DFT results

Formula; Symmetry; System; observed; Functional; Theoretical bandgap [eV]
SrYAgSe₃; C2/m, #12; -; -; optB88-vdW; 0.80
cubic CeO₂; -; -3% biaxial strain in the (110) plane; unstrained CeO2 (Fm-3m): band gap 3.19 eV; HSE06; 3.55